Computed values

When rhombohedral CsRb2CeCl6 (space group R3) is calculated with MACE-MPA-0 (machine-learned potential), the volume is 41.2 Å³ per atom.